{"compound": "MgCa₄Te₅", "space_group": "Immm, #71", "system": "+1% biaxial strain in the (001) plane", "method": "PET-OMat-S (machine-learned potential)", "elastic strain energy [meV per atom]": 1.457, "mean in-plane normal stress in the tension-positive convention [GPa]": 0.733}
{"compound": "Ga4AlBN6", "space_group": "R3", "system": "-1% uniaxial strain along [0001]", "method": "MACE-MPA-0 (machine-learned potential)", "elastic strain energy [meV per atom]": 0.917, "axial stress under uniaxial loading (tensile positive) [GPa]": -2.833}